Calculated properties

crystal	space group	system	experimental value	functional	remark	result
Fe3Ni2(110) surface	C2/m	slab thickness = 7.5 Å	-	PBEsol	-	surface formation energy 2.8 J m-2
PtS2	P-3m1	sheet, 2 layers	-	HSE06	-	VBM depth below vacuum 6.0 eV
CoCu2	I4/mmm	(001) surface, 16.5 Å film	-	PBEsol	-	work function φ 4.7 eV
stishovite (SiO2)	P42/mnm	(001) surface, 8.1 Å film	SiO2 (amorphous): mean surface energy = 0.27 J/m² (surface enthalpy)	SevenNet-l3i5 (machine-learned potential)	-	surface formation energy 2.4 J m-2
Au4Ag(10-11) surface	R-3m	slab thickness = 7.4 Å	-	PBEsol	-	work function φ 5.1 eV
IrRu2NiGe2	P-4m2	-	-	PBEsol	-	N(E) within ~0.2 eV of EF 1.285 states/eV per atom
HfCu	Pm-3m	-	-	PBEsol	-	volume 16 Å^3/atom
CuSnO2	P4mm	two-dimensional crystal, 3L	-	LDA+U	doubtful	N(E) within ~0.2 eV of EF 0.346 states/eV per atom
HfSnS2Se2	P2/m	-	-	PET-OMAD-S+D3(BJ) (machine-learned potential)	-	bulk elastic modulus 43 GPa
In3GaSe3S	Cm	two-dimensional crystal, 2L	-	PBE+D3(BJ)	doubtful	EA 4.3 eV
IrCo2	P-3m1	at a (0001) biaxial strain of -0.8%	-	LDA	-	N(E) within ~0.4 eV of EF 1.149 states/eV per atom; spin polarization ratio near the Fermi energy -12.81 %; largest local magnetic moment (spin contribution) 1.573 μ_B
In4P3Sb	P-43m	-	-	LDA	-	formation energy from the elements -0.2 eV per atom
ReSTe(001) surface	F-43m	slab thickness = 5.1 Å	-	r2SCAN	doubtful: it includes the strain energy of another functional's geometry	surface formation energy 0.6 J m-2
MgV2O6(010) surface	C2/m	slab thickness = 5.2 Å	-	PBEsol	-	VBM depth below vacuum 7.7 eV
C11b Cr2Al	I4/mmm	(100) surface, 7.3 Å film	-	PBEsol	doubtful	work function φ 4.0 eV
α-MgH2	P42/mnm	(001) surface, 6.0 Å film	-	PET-MAD-S 1.6 (machine-learned potential)	-	surface formation energy 0.8 J m-2
Fe2SeTe(100) surface	Pmmn	slab thickness = 3.9 Å	-	PBEsol	-	average nearest-neighbour interatomic distance 2.381 angstrom; film thickness measured between the outermost atomic centers 2.862 angstrom; minimum nearest-neighbour distance 2.310 angstrom
PbGeSe2	-	two-dimensional crystal	-	HSE06	doubtful	EA 3.7 eV
In2Ga2As3N	Fmm2	-	-	PET-OMAD-S (machine-learned potential)	-	bulk elastic modulus 73 GPa
Ni3Sn3Bi	Cm	(010) surface, 8.2 Å film	-	r2SCAN	-	work function φ 4.5 eV
WSSe	-	Br dopant on a S site (Br_S) in a sheet, on 1 of 12 sublattice sites	-	PBE	-	lattice constant a 3.265 angstrom; thickness t measured between outermost atomic centres 3.520 angstrom; mean dopant-site bond length (CN = 3) 2.657 angstrom; relative variation of the area per atom 0.774 %
cubic ZrN(001) surface	-	slab thickness = 11.4 Å	ZrN (Fm-3m): work function = 3.9 eV	PBEsol	doubtful: the k-mesh, or the interpolation on it, may be too coarse	work function φ 2.4 eV
CdHg2Te3	Cm	Ga dopant on a Cd site (Ga_Cd), on 1 of 5 sublattice sites	-	PBEsol	-	lattice constant a 7.949 angstrom; lattice constant b 13.81 angstrom; c lattice constant 4.597 angstrom; mean dopant-site bond length (CN = 4) 2.684 angstrom; atomic volume change ΔΩ/Ω0 -0.431 %
orthorhombic SiP	-	two-dimensional crystal, layer number N = 1	-	LDA	-	EA 4.2 eV
MnP-type NiSi(001) surface	-	slab thickness = 11.2 Å	NiSi (Pnma): work function = 4.82 eV	PBE	-	work function φ 4.4 eV
TiAu2(110) surface	I4/mmm	slab thickness = 7.2 Å	-	LDA	-	N(E) within ~0.2 eV of EF 0.918 states/eV per atom; largest local magnetic moment (spin contribution) 0.004 μ_B
MgCd3Zn2O6	P3m1	Cu dopant on a Zn site (Cu_Zn) (site 2 of 2), 16.7% Cu doping	-	PBE0	doubtful	calculated maximum bandgap in the neighbourhood of the Fermi energy 1.125 eV; calculated energy of the lowest unoccupied state relative to the highest occupied state 1.125 eV
PdZnAl4(11-20) surface	R-3m	slab thickness = 6.2 Å	-	r2SCAN	-	work function φ 4.5 eV
Sr2MgReO6	Fm-3m	S dopant on an O site (S_O), on 1 of 24 sublattice sites	-	PBE	-	ΔE_sub 3.8 eV
TeO2	-	film with its surfaces parallel to the (001) planes, with a thickness of about 9 Å	-	PBEsol	-	lattice constant a 6.806 angstrom; lattice constant b 6.806 angstrom; average nearest-neighbour interatomic distance 1.894 angstrom; thickness t measured between outermost atomic centres 7.405 angstrom
WC-type WN(11-20) surface	-	slab thickness = 7.1 Å	WN (phase not stated): work function = 5 eV	LDA	-	work function φ 4.8 eV
TiWSi4	F222	(110) surface, 4.1 Å film	-	PBE	-	surface formation energy 1.9 J m-2